Computed values

Calculations on aqueous C2H6O2 (singlet, protonated at alcohol O ×2; ligand, in any protonation state: ethylene glycol) with B3LYP-D4/C-PCM with 12 explicit outer waters yield a mean number of H-bonds donated by the solute to the outer waters of 2 and an average number of hydrogen bonds accepted from outer-sphere water molecules of 3.